Simulation summary

* rhombohedral In₄AlP₄Sb in R3m, #160, -1% axial strain in the [0001] direction: r2SCAN a 4.207 angstrom, lattice parameter c 51.24 angstrom, crystal density 4.643 g cm⁻³, avg. NN distance rNN 2.521 angstrom, minimum first-shell coordination distance d_min of P 2.349 angstrom, first-shell P bond distance (max.) 2.564 angstrom
* monoclinic C₂H₆Cl₂STe in P2₁, #4: SevenNet-l3i5+D3(BJ) (machine-learned potential) volume 14.7 A^3/atom
* monoclinic VAu₂Ag₆ in C2/m, #12: optPBE-vdW (remark: not the ground state; doubtful: it includes the strain energy of another functional's geometry) enthalpy of formation 0.09 eV atom⁻¹
* rhombohedral Hf₂VS₆ in R3̄, #148: AM05+SOC total magnetic moment per atom 0.11 Bohr magnetons per atom